| compound | case | functional | remark | piezoelectrically stiffened longitudinal sound velocity along the c axis [km s⁻¹] |
|---|---|---|---|---|
| wurtzite AlN with Nd on 8.33% of the cation sites | stress-free, one quasi-random Al44Nd4N48 cell | DFT-r2SCAN | - | 9.74 |
| wurtzite AlN containing 41.7 at.% scandium relative to total cations | (0001) film, equibiaxial strain -2%, one SQS realization, cell contents Al$_{28}$Sc$_{20}$N$_{48}$ | DFT-PBEsol | not checked against measurements | 8.37 |
| wurtzite AlN with Y on 4.17% of the cation sites | stress-free, one quasi-random Al46Y2N48 cell | r2SCAN+rVV10 | - | 10.64 |
| wurtzite GaN containing 33.3 at.% antimony relative to total cations | σ = 0, single SQS configuration, Ga$_{32}$Sb$_{16}$N$_{48}$ | DFT-r2SCAN | not checked against measurements | 5.33 |
| O-substituted wurtzite Al$_{0.75}$Sc$_{0.25}$N (anion-site fraction 12.5%) with compensating cation vacancies (cation-site fraction 4.17%) | σ = 0, single SQS configuration, Al$_{34}$Sc$_{12}$N$_{42}$O$_{6}$ | DFT (LDA) | - | 8.87 |
| wurtzite Ga$_{0.75}$Sc$_{0.25}$N containing 16.7 at.% gadolinium relative to total cations | σ = 0, single SQS configuration, Ga$_{28}$Sc$_{12}$Gd$_{8}$N$_{48}$ | DFT-PBEsol | not checked against measurements | 6.05 |
| Ga/Lu co-substituted wurtzite AlN with cation-site fractions of 16.7% Ga and 16.7% Lu | σ = 0, single SQS configuration, Al$_{32}$Ga$_{8}$Lu$_{8}$N$_{48}$ | DFT-r2SCAN | - | 7.83 |
| wurtzite Al$_{0.75}$Sc$_{0.25}$N containing 8.33 at.% boron relative to total cations | (0001) film, equibiaxial strain +3%, one SQS realization, cell contents Al$_{32}$Sc$_{12}$B$_{4}$N$_{48}$ | DFT-r2SCAN | not checked against measurements | 8.90 |
| wurtzite GaN containing 25 at.% scandium relative to total cations | σ = 0, single SQS configuration, Ga$_{36}$Sc$_{12}$N$_{48}$ | DFT-HSE06 | not checked against measurements | 7.41 |
| wurtzite AlN containing 16.7 at.% lanthanum relative to total cations | σ = 0, single SQS configuration, Al$_{40}$La$_{8}$N$_{48}$ | DFT (LDA) | - | 8.58 |
| Zn/Zr co-substituted wurtzite AlN with cation-site fractions of 16.7% Zn and 16.7% Zr | (0001) film, equibiaxial strain -1%, one SQS realization, cell contents Al$_{32}$Zn$_{8}$Zr$_{8}$N$_{48}$ | DFT-PBEsol | not checked against measurements | 8.31 |
| Sr/Ti co-substituted wurtzite GaN with cation-site fractions of 12.5% Sr and 12.5% Ti | σ = 0, single SQS configuration, Ga$_{36}$Sr$_{6}$Ti$_{6}$N$_{48}$ | DFT-HSE06 | not checked against measurements | 7.13 |
| wurtzite Al$_{0.83}$Sc$_{0.17}$N containing 12.5 at.% yttrium relative to total cations | σ = 0, single SQS configuration, Al$_{34}$Sc$_{8}$Y$_{6}$N$_{48}$ | DFT-PBEsol | - | 8.36 |
| wurtzite GaN containing 4.17 at.% boron relative to total cations | (0001) film, equibiaxial strain -1%, one SQS realization, cell contents Ga$_{46}$B$_{2}$N$_{48}$ | DFT (LDA) | not checked against measurements | 8.39 |
| Zn/Ti co-substituted wurtzite AlN with cation-site fractions of 8.33% Zn and 8.33% Ti | (0001) film, equibiaxial strain -2%, one SQS realization, cell contents Al$_{40}$Zn$_{4}$Ti$_{4}$N$_{48}$ | DFT-PBEsol | not checked against measurements | 10.17 |
| wurtzite ZnO with Na on 4.17% of the cation sites and compensating vacancies on 2.08% of the O sites | stress-free, one quasi-random Zn46Na2O47 cell | r2SCAN+rVV10 | not checked against measurements | 6.21 |
| wurtzite AlN with Ca on 8.33% of the cation sites and Ti on 8.33% of the cation sites | (0001) film at -1% biaxial strain, one quasi-random Al40Ca4Ti4N48 cell | DFT-PBEsol | not checked against measurements | 9.78 |
| wurtzite GaN containing 25 at.% antimony relative to total cations | σ = 0, single SQS configuration, Ga$_{36}$Sb$_{12}$N$_{48}$ | DFT-r2SCAN | not checked against measurements | 6.64 |
| wurtzite GaN with Be on 12.5% of the cation sites and compensating vacancies on 4.17% of the N sites | stress-free, one quasi-random Ga42Be6N46 cell | DFT (LDA) | not checked against measurements | 8.08 |
| wurtzite Zn0.67Mg0.33O with Be on 16.7% of the cation sites | stress-free, one quasi-random Zn24Mg16Be8O48 cell | DFT-HSE06 | not checked against measurements | 7.22 |
| wurtzite GaN containing 25 at.% scandium relative to total cations | (0001) film, equibiaxial strain -1%, one SQS realization, cell contents Ga$_{36}$Sc$_{12}$N$_{48}$ | DFT-PBEsol | not checked against measurements | 7.32 |
| wurtzite BeO with Zn on 4.17% of the cation sites | stress-free, one quasi-random Be46Zn2O48 cell | DFT-r2SCAN | not checked against measurements | 12.15 |
| wurtzite GaN with Sc on 16.7% of the cation sites, with the dopants filling adjacent basal planes in turn | stress-free, Ga40Sc8N48 cell | r2SCAN+rVV10 | not checked against measurements | 7.85 |
| wurtzite GaN with 4.17% Zn on the cation sublattice and 4.17% O on the anion sublattice | σ = 0, single SQS configuration, Ga$_{46}$Zn$_{2}$N$_{46}$O$_{2}$ | DFT-PBEsol | not checked against measurements | 7.87 |
| wurtzite GaN with Zn on 18.8% of the cation sites and compensating vacancies on 6.25% of the N sites | stress-free, one quasi-random Ga39Zn9N45 cell | DFT-r2SCAN | not checked against measurements | 7.40 |
| wurtzite GaN with B on 16.7% of the cation sites | (0001) film at 0% biaxial strain, one quasi-random Ga40B8N48 cell | r2SCAN+rVV10 | not checked against measurements | 8.15 |
| wurtzite Al0.67Sc0.33N with P on 8.33% of the anion sites | stress-free, one quasi-random Al32Sc16P4N44 cell | DFT-r2SCAN | - | 8.99 |
| w-GaN with 18.8% Hf and 6.25% compensating vacancies on the cation sublattice | σ = 0, single SQS configuration, Ga$_{36}$Hf$_{9}$N$_{48}$ | DFT-PBEsol | not checked against measurements | 5.53 |
| wurtzite AlN containing 8.33 at.% boron relative to total cations | (0001) film, equibiaxial strain +1%, one SQS realization, cell contents Al$_{44}$B$_{4}$N$_{48}$ | DFT-PBEsol | not checked against measurements | 10.72 |
| Mg/Zr co-substituted wurtzite GaN with cation-site fractions of 8.33% Mg and 8.33% Zr | (0001) film, equibiaxial strain +2%, one SQS realization, cell contents Ga$_{40}$Mg$_{4}$Zr$_{4}$N$_{48}$ | r2SCAN+rVV10 | not checked against measurements | 7.38 |
| Ca/Ge co-substituted wurtzite AlN with cation-site fractions of 4.17% Ca and 4.17% Ge | σ = 0, single SQS configuration, Al$_{44}$Ca$_{2}$Ge$_{2}$N$_{48}$ | DFT-PBEsol | - | 10.31 |
| w-GaN with 6.25% Zr and 2.08% compensating vacancies on the cation sublattice | σ = 0, single SQS configuration, Ga$_{44}$Zr$_{3}$N$_{48}$ | DFT-r2SCAN | not checked against measurements | 7.69 |